DFT results

Task: estimate the r²SCAN result for Ga5Nb6Ge2Si5 [Pmma, no. 51].
Answer: average volume per atom 16 Å^3/atom

Task: estimate the HSE result for CeNb3O9 [Pmma].
Answer: theoretical VBM–CBM gap 1.5 eV